DFT results

| Compound | System | Method | Remark | Result |
|---|---|---|---|---|
| isolated neutral Ar–K atom pair | lowest-energy electronic solution found, vs. two non-interacting atoms | scalar-relativistic LDA | not checked against measurements | interaction energy at a separation of 1.6 Å 13.36 eV; interaction energy at a separation of 1.8 Å 6.714 eV; interaction energy at a separation of 2 Å 3.225 eV; interaction energy at a separation of 2.2 Å 1.481 eV; interaction energy at a separation of 2.4 Å 0.648 eV; interaction energy at a separation of 2.6 Å 0.266 eV |
| isolated neutral Ar–Mo atom pair | lowest-energy electronic solution found, vs. two non-interacting atoms | scalar-relativistic r²SCAN | not checked against measurements | interaction energy at a separation of 1.2 Å 55.80 eV; interaction energy at a separation of 1.3 Å 38.04 eV; interaction energy at a separation of 1.4 Å 26.06 eV; interaction energy at a separation of 1.5 Å 17.95 eV; interaction energy at a separation of 1.6 Å 12.42 eV; interaction energy at a separation of 1.8 Å 6.152 eV |
| isolated neutral Mg–S atom pair | lowest-energy electronic solution found, vs. two non-interacting atoms | scalar-relativistic LDA | not checked against measurements | interaction energy at a separation of 0.9 Å 70.85 eV; interaction energy at a separation of 1 Å 47.64 eV; interaction energy at a separation of 1.1 Å 32.63 eV; interaction energy at a separation of 1.2 Å 22.17 eV; interaction energy at a separation of 1.3 Å 14.46 eV; interaction energy at a separation of 1.4 Å 8.712 eV |
| an isolated pair of neutral Sc and Os atoms | lowest electronic state found, relative to the separate atoms | scalar-relativistic Hartree-Fock | not checked against measurements | interaction energy at a separation of 0.3 Å 9014.4 eV; interaction energy at a separation of 0.35 Å 6033.4 eV; interaction energy at a separation of 0.4 Å 4138.1 eV; interaction energy at a separation of 0.45 Å 2901.8 eV; interaction energy at a separation of 0.5 Å 2086.6 eV; interaction energy at a separation of 0.6 Å 1151.8 eV |
| isolated neutral N–Hf atom pair | lowest-energy electronic solution found, vs. two non-interacting atoms | scalar-relativistic r²SCAN | not checked against measurements | interaction energy at a separation of 0.2 Å 8008.4 eV; interaction energy at a separation of 0.25 Å 4872.1 eV; interaction energy at a separation of 0.3 Å 3167.2 eV; interaction energy at a separation of 0.35 Å 2127.2 eV; interaction energy at a separation of 0.4 Å 1464.3 eV; interaction energy at a separation of 0.45 Å 1035.5 eV |
| isolated neutral Sr–Tc atom pair | lowest-energy electronic solution found, vs. two non-interacting atoms | scalar-relativistic LDA | not checked against measurements | interaction energy at a separation of 0.7 Å 795.5 eV; interaction energy at a separation of 0.8 Å 492.3 eV; interaction energy at a separation of 0.9 Å 304.5 eV; interaction energy at a separation of 1 Å 188.4 eV; interaction energy at a separation of 1.1 Å 117.1 eV; interaction energy at a separation of 1.2 Å 73.08 eV |
| an isolated pair of neutral Na and Ar atoms | lowest electronic state found, relative to the separate atoms | scalar-relativistic r²SCAN | not checked against measurements | interaction energy at a separation of 0.9 Å 80.30 eV; interaction energy at a separation of 1 Å 57.37 eV; interaction energy at a separation of 1.1 Å 41.90 eV; interaction energy at a separation of 1.2 Å 30.38 eV; interaction energy at a separation of 1.3 Å 21.58 eV; interaction energy at a separation of 1.4 Å 15.05 eV |
| isolated neutral Cs–Lu atom pair | lowest-energy electronic solution found, vs. two non-interacting atoms | scalar-relativistic MP2 | not checked against measurements | interaction energy at a separation of 2 Å 8.328 eV; interaction energy at a separation of 2.4 Å 2.620 eV; interaction energy at a separation of 2.6 Å 1.527 eV; interaction energy at a separation of 2.8 Å 0.922 eV; interaction energy at a separation of 3 Å 0.582 eV; interaction energy at a separation of 3.25 Å 0.384 eV |
| isolated neutral Co–Sn atom pair | lowest-energy electronic solution found, vs. two non-interacting atoms | scalar-relativistic MP2 | not checked against measurements; less sure, as one determinant describes the pair poorly | interaction energy at a separation of 1.2 Å 63.19 eV; interaction energy at a separation of 2 Å 0.963 eV; interaction energy at a separation of 2.2 Å -1.182 eV |
| isolated neutral He–Cu atom pair | lowest-energy electronic solution found, vs. two non-interacting atoms | scalar-relativistic MP2 | not checked against measurements | interaction energy at a separation of 0.05 Å 11416.9 eV; interaction energy at a separation of 0.07 Å 7175.3 eV; interaction energy at a separation of 0.1 Å 4217.0 eV; interaction energy at a separation of 0.125 Å 2955.8 eV; interaction energy at a separation of 0.15 Å 2169.8 eV; interaction energy at a separation of 0.2 Å 1259.9 eV |
| isolated neutral H–Sc atom pair | lowest-energy electronic solution found, vs. two non-interacting atoms | scalar-relativistic PBE0 | not checked against measurements | interaction energy at a separation of 0.6 Å 39.61 eV; interaction energy at a separation of 0.7 Å 23.57 eV; interaction energy at a separation of 0.8 Å 14.40 eV; interaction energy at a separation of 0.9 Å 8.748 eV; interaction energy at a separation of 1 Å 5.028 eV; interaction energy at a separation of 1.1 Å 2.477 eV |
| isolated neutral He–La atom pair | lowest-energy electronic solution found, vs. two non-interacting atoms | scalar-relativistic MP2 | not checked against measurements | interaction energy at a separation of 1.4 Å 7.297 eV; interaction energy at a separation of 1.5 Å 5.105 eV; interaction energy at a separation of 1.6 Å 3.536 eV; interaction energy at a separation of 1.8 Å 1.718 eV; interaction energy at a separation of 2 Å 0.911 eV; interaction energy at a separation of 2.2 Å 0.572 eV |
| isolated neutral Cl–Rh atom pair | lowest-energy electronic solution found, vs. two non-interacting atoms | scalar-relativistic LDA | not checked against measurements | interaction energy at a separation of 0.6 Å 786.4 eV; interaction energy at a separation of 0.7 Å 474.6 eV; interaction energy at a separation of 0.8 Å 284.8 eV; interaction energy at a separation of 0.9 Å 168.3 eV; interaction energy at a separation of 1 Å 100.8 eV; interaction energy at a separation of 1.1 Å 60.69 eV |
| an isolated pair of neutral P and Se atoms | lowest electronic state found, relative to the separate atoms | scalar-relativistic LDA | not checked against measurements | interaction energy at a separation of 0.2 Å 9595.9 eV; interaction energy at a separation of 0.25 Å 5955.4 eV; interaction energy at a separation of 0.3 Å 3854.9 eV; interaction energy at a separation of 0.35 Å 2615.2 eV; interaction energy at a separation of 0.4 Å 1854.2 eV; interaction energy at a separation of 0.45 Å 1364.8 eV |
| isolated neutral Zn–La atom pair | lowest-energy electronic solution found, vs. two non-interacting atoms | scalar-relativistic PBE0 | not checked against measurements | interaction energy at a separation of 2.2 Å 1.358 eV; interaction energy at a separation of 2.4 Å 0.269 eV; interaction energy at a separation of 2.6 Å -0.238 eV |
| isolated neutral F–Sn atom pair | lowest-energy electronic solution found, vs. two non-interacting atoms | scalar-relativistic CCSD(T) | not checked against measurements | interaction energy at a separation of 0.2 Å 8321.1 eV; interaction energy at a separation of 0.25 Å 5123.4 eV; interaction energy at a separation of 0.3 Å 3364.0 eV; interaction energy at a separation of 0.35 Å 2338.7 eV; interaction energy at a separation of 0.4 Å 1686.6 eV; interaction energy at a separation of 0.45 Å 1229.3 eV |
| isolated neutral Mg–Hg atom pair | lowest-energy electronic solution found, vs. two non-interacting atoms | scalar-relativistic Hartree-Fock | not checked against measurements | interaction energy at a separation of 2 Å 3.811 eV; interaction energy at a separation of 2.2 Å 2.166 eV; interaction energy at a separation of 2.4 Å 1.278 eV; interaction energy at a separation of 2.6 Å 0.792 eV; interaction energy at a separation of 2.8 Å 0.515 eV; interaction energy at a separation of 3 Å 0.339 eV |
| isolated neutral As–Mo atom pair | lowest-energy electronic solution found, vs. two non-interacting atoms | scalar-relativistic r²SCAN | not checked against measurements | interaction energy at a separation of 0.3 Å 8744.7 eV; interaction energy at a separation of 0.35 Å 5866.6 eV; interaction energy at a separation of 0.4 Å 4065.8 eV; interaction energy at a separation of 0.45 Å 2935.8 eV; interaction energy at a separation of 0.5 Å 2151.1 eV; interaction energy at a separation of 0.6 Å 1133.3 eV |
| isolated neutral As–Os atom pair | lowest-energy electronic solution found, vs. two non-interacting atoms | scalar-relativistic CCSD(T) | not checked against measurements; lacks spin-orbit coupling, which matters here | interaction energy at a separation of 1.6 Å 8.201 eV; interaction energy at a separation of 1.8 Å 0.041 eV; interaction energy at a separation of 2 Å -2.590 eV |
| isolated neutral Mo–Ba atom pair | lowest-energy electronic solution found, vs. two non-interacting atoms | scalar-relativistic CCSD(T) | not checked against measurements; less sure, as one determinant describes the pair poorly | interaction energy at a separation of 2 Å 2.692 eV; interaction energy at a separation of 2.2 Å 0.993 eV; interaction energy at a separation of 2.4 Å 0.368 eV |
| an isolated pair of neutral C and Te atoms | lowest electronic state found, relative to the separate atoms | scalar-relativistic PBE0 | not checked against measurements | interaction energy at a separation of 1 Å 60.04 eV; interaction energy at a separation of 1.1 Å 36.93 eV; interaction energy at a separation of 1.2 Å 21.22 eV; interaction energy at a separation of 1.3 Å 10.78 eV; interaction energy at a separation of 1.4 Å 4.045 eV; interaction energy at a separation of 1.5 Å -0.149 eV |
| isolated neutral Rh–Sb atom pair | lowest-energy electronic solution found, vs. two non-interacting atoms | scalar-relativistic r²SCAN | not checked against measurements | interaction energy at a separation of 0.8 Å 636.1 eV; interaction energy at a separation of 0.9 Å 399.5 eV; interaction energy at a separation of 1 Å 257.4 eV; interaction energy at a separation of 1.1 Å 167.6 eV; interaction energy at a separation of 1.2 Å 108.1 eV; interaction energy at a separation of 1.3 Å 69.14 eV |
| an isolated pair of neutral Ni and As atoms | lowest electronic state found, relative to the separate atoms | scalar-relativistic CCSD(T) | not checked against measurements | interaction energy at a separation of 1.3 Å 20.59 eV; interaction energy at a separation of 1.4 Å 11.72 eV; interaction energy at a separation of 1.5 Å 6.118 eV; interaction energy at a separation of 1.6 Å 2.622 eV; interaction energy at a separation of 1.8 Å -0.748 eV; interaction energy at a separation of 2 Å -1.702 eV |
| isolated neutral Ne–Ca atom pair | lowest-energy electronic solution found, vs. two non-interacting atoms | scalar-relativistic LDA | not checked against measurements | interaction energy at a separation of 1.5 Å 5.938 eV; interaction energy at a separation of 1.6 Å 3.745 eV; interaction energy at a separation of 1.8 Å 1.479 eV; interaction energy at a separation of 2 Å 0.615 eV; interaction energy at a separation of 2.2 Å 0.293 eV; interaction energy at a separation of 2.4 Å 0.162 eV |
| isolated neutral Sc–Re atom pair | lowest-energy electronic solution found, vs. two non-interacting atoms | scalar-relativistic LDA | not checked against measurements | interaction energy at a separation of 0.7 Å 635.3 eV; interaction energy at a separation of 0.8 Å 365.5 eV; interaction energy at a separation of 0.9 Å 213.1 eV |
| isolated neutral B–Ca atom pair | lowest-energy electronic solution found, vs. two non-interacting atoms | scalar-relativistic Hartree-Fock | not checked against measurements | interaction energy at a separation of 0.1 Å 7542.2 eV; interaction energy at a separation of 0.125 Å 5316.3 eV; interaction energy at a separation of 0.15 Å 3946.3 eV; interaction energy at a separation of 0.2 Å 2382.5 eV; interaction energy at a separation of 0.25 Å 1529.6 eV; interaction energy at a separation of 0.3 Å 1021.8 eV |
| an isolated pair of neutral Pd and Pt atoms | lowest electronic state found, relative to the separate atoms | scalar-relativistic ωB97M-V | not checked against measurements | interaction energy at a separation of 0.9 Å 432.4 eV; interaction energy at a separation of 1 Å 264.6 eV |
| isolated neutral K–Sb atom pair | lowest-energy electronic solution found, vs. two non-interacting atoms | scalar-relativistic PBE0 | not checked against measurements | interaction energy at a separation of 2 Å 4.398 eV; interaction energy at a separation of 2.2 Å 2.297 eV; interaction energy at a separation of 2.4 Å 0.738 eV; interaction energy at a separation of 2.6 Å -0.157 eV; interaction energy at a separation of 2.8 Å -0.753 eV |
| isolated neutral Si–La atom pair | lowest-energy electronic solution found, vs. two non-interacting atoms | scalar-relativistic MP2 | not checked against measurements | interaction energy at a separation of 1.2 Å 71.72 eV; interaction energy at a separation of 1.3 Å 48.13 eV; interaction energy at a separation of 1.4 Å 31.69 eV; interaction energy at a separation of 2 Å -0.458 eV; interaction energy at a separation of 2.2 Å -2.210 eV |
| isolated neutral Ga–As atom pair | lowest-energy electronic solution found, vs. two non-interacting atoms | scalar-relativistic r²SCAN | not checked against measurements | interaction energy at a separation of 2 Å -1.261 eV; interaction energy at a separation of 2.2 Å -1.932 eV |
| isolated neutral Mn–Lu atom pair | lowest-energy electronic solution found, vs. two non-interacting atoms | scalar-relativistic PBE0 | not checked against measurements | interaction energy at a separation of 2.2 Å -0.029 eV |
| isolated neutral N–Ir atom pair | lowest-energy electronic solution found, vs. two non-interacting atoms | scalar-relativistic r²SCAN | not checked against measurements; lacks spin-orbit coupling, which matters here | interaction energy at a separation of 1.4 Å -3.742 eV; interaction energy at a separation of 1.5 Å -5.272 eV |